Simulation summary

According to HSE06 ΔSCF on r2SCAN+rVV10 geometries, a surface O atom (bonded to 4 La; 0.7 Å below the adsorbate-free surface's top heavy atom) beside intact adsorbed acetylacetone (enol) on bare hexagonal La2O3(0001) (coverage 0.83 per nm²) (remark: its lab check passed, but had no case like this; at best metastable, as a reacted form is lower; a little less sure, as it converged slowly) has an O 1s core-level binding energy (CLBE, from the surface's pre-adsorption vacuum level, aligned to one measured peak) of 532.99 eV.

At the r2SCAN on HSE06 geometries level, Ir on In's site in bixbyite In2O3 in Ia-3 (charge +1, spin 1/2, on the In site with 6 O at a mean 2.18 Å, about Ci symmetry, nucleus: O with 4 In at 2.11 to 2.24 Å, 4.07 Å from the atom with the most spin, mean of 2 alike) (remark: in a test radical the isotropic part was over 25% off the all-electron value) shows an isotropic ¹⁷O hyperfine constant A$_{iso}$ of -5.96 MHz and an axial component of the ¹⁷O hyperfine tensor, (A∥ − A$_{iso}$)/2 of -2.44 MHz.

According to HISS + one-dimensional multiphonon theory with HSE06 coupling, the point defect Si$_{\mathrm{Al}}$ in α-alumina in R$\bar{3}$c (net spin moment: 0 μB for charge +1, 1 μB for charge 0) (remark: one charge is never the lowest (negative U); from an extrapolated curve; other routes probably dominate; such values missed their lab check badly, and real capture can be far faster) has an electron-capture cross section of the +1 charge state at 300 K, direct multiphonon process of 7.7e-18 cm².

According to optB86b-vdW on r2SCAN geometries, vacancy-assisted Cu migration in Ru$_2$Al$_3$ in I4/mmm (Ru-substitutional, in a pair with V_Ru, rich limits at Δμ$_i$ = 0 or zero vacancy formation energy, whichever is reached first, without other compounds) (remark: the same calculation in r2SCAN missed its lab check; an upper bound; diffusion in real samples may be far faster) has an activation energy of diffusion with equilibrium vacancies, Ru-rich of 5.22 eV and an activation energy of diffusion with equilibrium vacancies, Al-rich of 3.55 eV.

According to r2SCAN on r2SCAN+rVV10 geometries, a surface F atom (bonded to Hf; 0.5 Å below the adsorbate-free surface's top heavy atom) beside intact adsorbed XeF2 on fluorinated monoclinic HfO$_2$($\bar{1}$11) with a surface F density of 18.3 × 10¹⁴ cm⁻² (surface coverage 0.76 nm⁻²) (remark: the surface is metastable, as it has a lower form; a bond of the surface opens) has a ground-state partial charge on F from Bader analysis of -0.68 e and a net Bader charge of the core-ionized fluorine atom, core-hole charge included of 0.05 e.

According to BEEF-vdW on rescaled rev-vdW-DF2 geometries, substitutional Nb on the Si site 2.3 Å below the Mo/Si-terminated (110) surface of tetragonal MoSi$_2$ (remark: the same calculation in rev-vdW-DF2 missed its lab check on pure metals) has a formation energy of substitutional Nb on the Si site (referenced to the elemental solids) of 1.80 eV and a segregation energy ΔE$_{seg}$ referenced to a like site 4.5 Å beneath the surface (negative values favour this site) of -0.51 eV.

At the B2GP-PLYP-D3(BJ)//ωB97X-D3(BJ) level, the gas-phase ion-pair formation e⁻ + SbMe2(NEtMe) → SbMe2⁻ + NEtMe⁺ (rearranged) + e⁻ (remark: not checked against measurements) shows a 0 K thermochemical threshold energy of 6.60 eV.

According to RPBE//r2SCAN+rVV10, the etch reaction NiO(s) + 2 HCl(g) + 2 CO(g) → NiCl2(CO)2(g) + H2O(g) of bulk NiO crystal in Fm-3m (remark: only r2SCAN+rVV10 has a lab check's verdict) has a ΔE$_{rxn}$ per atom removed (overall reaction) of -2.04 eV.

At the r2SCAN+rVV10 level, perovskite (BaTiO$_3$)_8 containing 6 Ba-site Y and 6 Ti-site Al (single special quasi-random cell, stress-free bulk, Cc) (remark: not checked against measurements) shows a normalised weight w_O at the valence band edge of 0.91, a normalised weight w_Y at the valence band edge of 0.07, a normalised weight w_Ti at the conduction band edge of 0.83 and a normalised weight w_O at the conduction band edge of 0.14.

According to ωB97M-V/SMD//B3LYP-D4, the H$_3$PO$_4$-promoted aqueous hydrolysis of the Si-Si bond of SiH$_2$(OH)-SiH$_3$ (Si cluster model) (1 M etchant, +3 explicit H2O, direct reaction, no adduct formed) (remark: this method missed its lab check) has a gas-phase electronic term ΔE‡_gas of the Gibbs energy of activation at 25 °C of 118.7 kJ/mol, a solvation contribution to the Gibbs free energy of activation (implicit solvent, 25 °C) of -62.4 kJ/mol, a zero-point component ΔE$_{ZPE}$ of the Gibbs activation energy at 25 °C of 4.8 kJ/mol, a finite-temperature enthalpy correction to the Gibbs free energy barrier (without ZPVE) at 25 °C of -3.0 kJ/mol and a −TΔ‡S (25 °C) of 56.3 kJ/mol.

At the rev-vdW-DF2 level, H2 adsorbed on Rh(211) precovered with 7.5 O per nm² (1.07 nm² cell) (remark: this method missed its lab check on clean surfaces) shows an adsorption energy E$_{ads}$ (negative = bound) of -0.34 eV.

According to rev-vdW-DF2, the band of the symmetric Ge-Si stretch of SiH2 bonded to two Ge (one mode per cell) at the reacting site before the step SiH2* → SiH* + H* (bridging neighbouring atoms of two dimers in one row (Ge and Ge)) on otherwise pristine 2×1-reconstructed silicon (001) surface (2.4 nm² per periodic cell) has an average bond length for the stretching mode of 2.465 Å.